r2SCAN + spin-orbit coupling gives K3BSe3 in C2/c, no. 15 a valence-band spin splitting of 0.00 meV, a spin-splitting coefficient α_VB of 0.00 eV Å, a conduction-band spin splitting of 0.00 meV and a spin-splitting coefficient α_CB of 0.00 eV Å. r2SCAN + spin-orbit coupling predicts that FrAsSe3 in P21 has a valence-band spin splitting of 120 meV and a conduction-band spin splitting of 31 meV. r2SCAN + spin-orbit coupling predicts that CuAl5Se8 in F-43m has a valence-band spin splitting of 5 meV and a conduction-band spin splitting of 0.00 meV. r2SCAN + spin-orbit coupling gives AgAuIn2S4 in I-42m a valence-band spin splitting of 2 meV, a spin-splitting coefficient α_VB of 0.28 eV Å, a conduction-band spin splitting of 21 meV and a spin-splitting coefficient α_CB of 1.5 eV Å.